Calculated properties

Q: What does HSE06 give for Ra6Ca7H26 (C2/m)?
A: The theoretical smallest direct gap is 3.46 eV.